{"compound": "Bi1 I1 Mn1 Se2", "space_group": "C2/m, #12", "system": "hafnium dopant on a bismuth site, 1-in-6 replacement", "method": "r²SCAN", "remark": "not the ground state", "net spin magnetic moment per cell [μB]": 29, "maximum atom-resolved spin moment [μB]": 4.601}
{"compound": "Ag4 Al3 (11-20)", "space_group": "R3m, #160", "system": "7.3 Å thick layer", "method": "GGA-PBEsol", "E_vac − E_F [eV]": 4.32}
{"compound": "Nb2 Ru1 (10-10)", "space_group": "P-3m1, #164", "system": "3.9 Å thick layer", "method": "LDA", "E_vac − E_F [eV]": 4.23}
{"compound": "Ba1 Br1 H5 O3", "space_group": "P4/nmm, #129", "system": "tellurium dopant on a bromine site, 1-in-4 replacement", "method": "r²SCAN+D4", "substitution energy E_sub [eV]": 3.46}
{"compound": "YbAuIn2", "space_group": "Cmcm", "method": "HSE", "calculated bandgap [eV]": 0.00}
{"compound": "Ac1 C1 F1 N2", "space_group": "P2₁/m, #11", "system": "neutral carbon interstitial, 40-atom simulation cell", "method": "GGA-PBEsol", "net spin magnetic moment per cell [μB]": 2, "maximum atom-resolved spin moment [μB]": 0.273}
{"compound": "Pu1 Rh3 (1 1 1)", "space_group": "Pm-3m, #221", "system": "4.5 Å thick layer", "method": "GGA-PBEsol", "E_vac − E_F [eV]": 4.03}
{"compound": "MgAgCuIn", "space_group": "F-43m", "method": "r²SCAN", "calculated bandgap [eV]": 0.00}
{"compound": "Ni1 Se6 V2", "space_group": "C2/m, #12", "method": "BEEF-vdW", "electronic DOS in a window of about ±0.4 eV centered on the Fermi energy [states/eV per atom]": 0.358}
{"compound": "S2 Sc5 (1 1 0)", "space_group": "C2/c, #15", "system": "11.0 Å thick layer", "method": "r²SCAN", "γ_surf [J/m^2]": 1.37}
{"compound": "Au2 Sn3 (10-11)", "space_group": "R-3c, #167", "system": "11.7 Å thick layer", "method": "r²SCAN", "E_vac − E_F [eV]": 4.48}
{"compound": "Ba2 H1 O6 Os1", "space_group": "Cm, #8", "system": "neutral vacant oxygen site (site 5 of 5), 30-atom cell, chemical potentials of the pure elements", "method": "WC", "remark": "not the ground state; doubtful: it includes the strain energy of another functional's geometry", "E_form [eV]": 2.44}
{"compound": "SnPtO4", "space_group": "Cmmm", "system": "(100) surface, 13.1 Å film", "method": "LDA", "calculated bandgap [eV]": 0.00}
{"compound": "ZrTi2Ni9", "space_group": "C2/m", "system": "Mo substituting for Ti, 1 in 6", "method": "r²SCAN+rVV10", "electronic DOS in a window of about ±0.4 eV centered on the Fermi energy [states/eV per atom]": 0.423}
{"compound": "ordered Ag₂Te₀.₅Se₁.₅S", "space_group": "Cm, #8", "method": "GGA-PBEsol", "electronic DOS in a window of about ±0.4 eV centered on the Fermi energy [states/eV per atom]": 0.453}
{"compound": "Fe1 Ru5 Sc6", "space_group": "C2/m, #12", "method": "HSE", "electronic DOS in a window of about ±0.4 eV centered on the Fermi energy [states/eV per atom]": 0.457, "spin polarization ratio near the Fermi energy [%]": -10.08, "maximum atom-resolved spin moment [μB]": 3.164}